Computed values

When MoCl5 adsorbed on a full inhibitor layer of 3-hexyne (bound by hexyne → C6H9* + ½ H2; 3.3 per nm²), less one molecule per cell, on clean Mo(110) (1.54 nm² cell) is calculated with r2SCAN+rVV10 (remark: not checked against measurements), the non-dissociative adsorption energy (negative if bound) is -5.07 eV.
When the second intermediate in the aqueous cleavage of the Si-F bond of SiH3-F by water (3 further explicit waters, in pure water, associative path; at this point: adduct) is calculated with B3LYP-D4/C-PCM, the length of the Si–F bond to the leaving group is 1.769 angstrom, the new Si–O bond length is 1.870 angstrom and the angle θ between the newly formed bond and the bond to the leaving group (LG) is 177 degrees.
We ran DFT-r2SCAN on an O atom (bonded to 2 In and 1 Zn; 2.68 Å from the defect) at interstitial H (charge -1; as a hydroxyl; nearest metals In at 2.6 Å, Zn at 2.6 Å, In at 2.7 Å, Zn at 2.7 Å and In at 2.8 Å) in In-Ga-Zn oxide (amorphous, 5:1:6 metal atomic ratio) (remark: such values missed their lab check; a learned potential made the glass; the structure isn't a minimum in HSE06; it may ionize in a larger cell; metals trap two of the electrons, and in HSE06 such forms are almost never as stable as charge +1) and found that its ¹⁷O quadrupolar coupling constant C_Q is 5.06 MHz and its η_Q is 0.39.
We ran rev-vdW-DF2 on CH3NC* on Al-terminated RuAl(100) and found that its net charge of the adsorbed species by Bader analysis is -2.40 e, its work function change upon adsorption at one adsorbate per 1.07 nm² is 0.19 eV and its top harmonic vibrational frequency of the adsorbed species is 2981 cm^-1.